formula  system  functional  remark  result
silicon  (Zn_Si + In_Si) complex, charge -1, atom: Si with 1 Zn at 2.32 Å and 3 Si at 2.33 to 2.36 Å, 2.3 Å from the defect  HSE06 ΔSCF on r²SCAN geometries  such values missed their lab check; one k-point can split like atoms by about 0.3 eV; the frozen core may make Si's shifts 10 to 20% too large  Si 2p core-level shift relative to the perfect crystal -0.87 eV
nitrided Si(001)/SiO2 stack  Si atom (bonded to 3 O at 1.60 to 1.63 Å and 1 Se at 2.22 Å; bonded to the added Se; 2.2 Å into the amorphous SiO2 from the interface) at an N dangling bond (backed by two Si) with Se in place of the N (charge 0; 2.1 Å into the amorphous SiO2 from the interface) in a stack  HSE06 ΔSCF  atoms' shifts narrowly missed their lab check; one small model of the interface; the frozen core made Si's shifts 12% too large in test molecules  defect-induced shift in the Si 2p binding energy of the same atom -0.05 eV
SiO2 on the polar planes of SiC (4H polytype, model 3)  Si atom (bonded to 3 C at 1.89 to 1.91 Å; 0.0 Å from the defect's centre; 0.7 Å into the 4H-SiC from the interface at the Si face (0001) of 4H-SiC) at a Si dangling bond (backed by three C) (charge 0; spin moment 1 μB; 0.7 Å into the 4H-SiC from the interface at the Si face (0001) of 4H-SiC) in a stack  HSE06 ΔSCF  atoms' shifts narrowly missed their lab check; one small model of the interface; the mean of any spin-split line; the frozen core made Si's shifts 12% too large in test molecules  defect-induced shift in the Si 2p binding energy of the same atom -0.13 eV
SiO2 on the (001) surface of Si0.75Ge0.25 constrained in plane to the silicon lattice  Si atom (bonded to 1 O at 1.66 Å, 1 Ge at 2.32 Å and 2 Si at 2.33 to 2.60 Å; 1.4 Å from the defect's centre; 0.9 Å into the Si0.75Ge0.25 from the interface) at an O vacancy (charge 0; 0.3 Å into the Si0.75Ge0.25 from the interface) in a stack  PBEsol ΔSCF on HSE06 geometries  atoms' shifts narrowly missed their lab check; one small model of the interface; the alloy is an ordered stand-in; the frozen core made Si's shifts 12% too large in test molecules  defect-induced shift in the Si 2p binding energy of the same atom -0.53 eV; initial-state contribution to the Si 2p core-level shift relative to the same atom without the defect -0.04 eV; final-state term of ΔE_B(Si 2p) relative to the same atom in the defect-free model -0.49 eV